First-principles data

SrIrNiZn (R3m), neutral Ni interstitial, 32-atom cell, from the pure elements | MACE-MPA-0 (machine-learned potential) | ΔEf: 1.2 eV
Ba4SrZn5(101) surface (P4/mmm, tetragonal), 11.6 Å thin film | r2SCAN+SOC | electron work function: 2.8 eV
ScTiRh (P4/nmm, tetragonal), iridium at the rhodium position (Ir(Rh)), 1 out of 8 | r²SCAN | electronic density of states near the Fermi level (within about 0.4 eV): 0.833 states/eV per atom
BeZnHg3Te5 (Pm, monoclinic) | r²SCAN | photon energy at which the absorption coefficient reaches 10 μm⁻¹: 1.844 eV | optical reflectivity at a wavelength of 589 nm: 37.38 % | refractive index at 589 nm: 3.809 | imaginary part of the refractive index at 589 nm: 1.099 | refractive index at 193 nm: 1.506 | imaginary part of the refractive index at 193 nm: 2.286
KTlCu2Cl4 (I222), (100) surface, 11.0 Å film | r²SCAN | CBM depth below vacuum: 3.3 eV
Mn2FeGa (Fm-3m, cubic) | HSE | electronic density of states near the Fermi level (within about 0.2 eV): 0.434 states/eV per atom | electron spin polarization in an energy window around EF: -31.79 % | largest atomic spin magnetic moment: 3.585 μ_B
argutite (GeO2), cobalt at the germanium position (Co(Ge)), 1 out of 8 | DD-RSH-CAM (remark: doubtful) | calculated max. energy gap near EF: 3.042 eV [measured: undoped GeO2 (rutile, P42/mnm): optical gap 5.35 eV (direct-allowed transition)]
ScGe2BiTe5 (R3m) | LDA | electronic density of states near the Fermi level (within about 0.4 eV): 0.231 states/eV per atom
Cu2CrS4, isolated sheet | vdW-DF2 | ionization potential: 5.7 eV
CaRuO3 (Pnma), (001) surface, 7.9 Å film | HSE | electronic density of states near the Fermi level (within about 0.2 eV): 0.105 states/eV per atom | electron spin polarization in an energy window around EF: -100 %
ScHf2N3(11-20) surface (P-3m1, trigonal), 9.5 Å thin film | GGA-PBEsol | electronic density of states near the Fermi level (within about 0.2 eV): 0.464 states/eV per atom
Y2CuTe (P21/m), Cd substituting for Cu, 1 in 8 | r²SCAN | electronic density of states near the Fermi level (within about 0.4 eV): 0.663 states/eV per atom
Au6AgIn2 (P42/mnm), (100) surface, 8.9 Å film | GGA-PBEsol | γ_surf: 1.1 J m-2
TiNbFe4 (F-43m, cubic) | mBEEF (remark: doubtful) | electronic density of states near the Fermi level (within about 0.4 eV): 0.895 states/eV per atom | electron spin polarization in an energy window around EF: -22.83 % | largest atomic spin magnetic moment: 2.274 μ_B
Au2Al(010) surface (Cmc21, orthorhombic), 4.4 Å thin film | HISS | calculated band-gap energy: 0.0 eV [measured: bulk Au2Al (phase not stated): band gap 0 eV (metallic, no gap)]
Ta3Mo5 (Im-3m), neutral H interstitial, 32-atom cell | mBEEF | electronic density of states near the Fermi level (within about 0.4 eV): 0.542 states/eV per atom
GaAl3P2As2 (P-4m2, tetragonal), neutral aluminum-on-arsenic antisite defect (Al(As)), 32-atom supercell, referenced to the pure elements | PBEsol+D3(BJ) (remark: doubtful: it includes the strain energy of another functional's geometry) | ΔEf: 3.7 eV
LaPt4CuAl2 (C2/m, monoclinic) | r²SCAN | electronic density of states near the Fermi level (within about 0.4 eV): 0.391 states/eV per atom
HgAs2 (P-3m1), (11-20) surface, 5.5 Å film | r²SCAN | calculated band-gap energy: 0.0 eV
Mg2HgZnS4 (R3m, rhombohedral) | HISS | stiffness matrix element C13: 44.75 GPa | stiffness matrix element C33: 117.8 GPa | stiffness matrix element C44: 19.86 GPa | Voigt-Reuss-Hill Poisson ratio ν_VRH: 0.344
Pt2Ni3(101) surface (I4/mmm, tetragonal), 10.6 Å thin film | r²SCAN | electronic density of states near the Fermi level (within about 0.2 eV): 0.946 states/eV per atom | electron spin polarization in an energy window around EF: -58.21 % | largest atomic spin magnetic moment: 1.043 μ_B
KPO2F2 (Pnma, orthorhombic), neutral vacancy on the phosphorus sublattice (V(P)), calculated in a cell of 24 atoms | HSE (remark: doubtful: the result may have an error that comes from the set-up or the analysis) | average outward breathing displacement of the defect's nearest neighbours: -0.571 Å
YRuSn2 (Cmcm, orthorhombic) | PET-OMat-S (machine-learned potential) | ΔEf: -0.5 eV per atom
Ir3Co (Imm2), (100) surface, 8.1 Å film | BEEF-vdW (remark: doubtful: it includes the strain energy of another functional's geometry) | γ_surf: 3.0 J m-2
ZrTiIr2Co2Zn2 (P-4m2, tetragonal) | vdW-DF2 | electronic density of states near the Fermi level (within about 0.4 eV): 0.405 states/eV per atom
omega-Ti, substitutional gallium (Ga(Ti)) (11-fold site), 1 out of 36 | PET-MAD-S 1.6 (machine-learned potential) | substitution energy: -1.0 eV
MgIr4Zn2Ga (P4/mmm, tetragonal) | GGA-PBEsol | electronic density of states near the Fermi level (within about 0.4 eV): 0.603 states/eV per atom
MnAuCuAl(110) surface (F-43m, cubic), 8.6 Å thin film | r²SCAN (remark: doubtful: it includes the strain energy of another functional's geometry) | γ_surf: 1.2 J m-2
Ga3NPSb(11-20) surface (P3m1, trigonal), 5.6 Å thin film | LDA | CBM depth below vacuum: 4.5 eV
Rb2NaRuF6(110) surface (Fm-3m, cubic), 12.0 Å thin film | GGA-PBEsol | magnetic moment per atom: 0.1 μ_B/atom
Cs2PbCl2Br2(100) surface (I4/mmm, tetragonal), 14.0 Å thin film | vdW-DF3-opt1 | ionization potential: 5.5 eV
SiAsS (P-1, triclinic), isolated sheet, 1L nanosheet | rev-vdW-DF2 | cleavage energy: 0.3 J m-2